Simulation summary

| Crystal | Case | Theory | Remark | Result |
|---|---|---|---|---|
| O diffusion along the Σ27 (115)[1-10] symmetric tilt grain boundary in fcc Cu | - | RPBE | the same calculation in r2SCAN missed its lab check | [1-10] diffusion activation energy, migration plus any defect formation 0.29 eV; [55-2] diffusion activation energy, migration plus any defect formation 1.06 eV; change in diffusion activation energy from bulk to boundary (direction of lowest activation energy) -0.18 eV; activation energy of the triple product sδD_gb minus that of bulk diffusion (easiest direction) -0.84 eV |
| Pd diffusion along the Σ5 (210)[001] symmetric tilt grain boundary in fcc Ir | - | PBEsol | the same calculation in r2SCAN missed its lab check | [001] diffusion activation energy, migration plus any defect formation 3.43 eV; [1-20] diffusion activation energy, migration plus any defect formation 3.44 eV; change in diffusion activation energy from bulk to boundary (direction of lowest activation energy) -1.12 eV; activation energy of the triple product sδD_gb minus that of bulk diffusion (easiest direction) -1.64 eV |
| C interface diffusion at the Ru(0001) ∥ TiN(111) CSL interface (Ti termination) | matched at 16:13 surface cells, rotated by 13.9°, TiN strained by 0.3% and 0.3% | RPBE | the same calculation in r2SCAN missed its lab check; an idealized interface | [2-1-10] diffusion activation energy, migration plus any defect formation 2.34 eV; [01-10] diffusion activation energy, migration plus any defect formation 2.34 eV; change in diffusion activation energy from bulk to boundary (direction of lowest activation energy) 0.95 eV; activation energy of the triple product sδD_gb minus that of bulk diffusion (easiest direction) -0.87 eV |
| intergranular diffusion of silicon along the Σ3(112)[1-10] symmetrical tilt boundary of bcc molybdenum | - | PBEsol | the same calculation in r2SCAN missed its lab check | [1-10] diffusion activation energy, migration plus any defect formation 3.90 eV; [11-1] diffusion activation energy, migration plus any defect formation 3.82 eV; change in diffusion activation energy from bulk to boundary (direction of lowest activation energy) -0.26 eV; activation energy of the triple product sδD_gb minus that of bulk diffusion (easiest direction) -0.40 eV |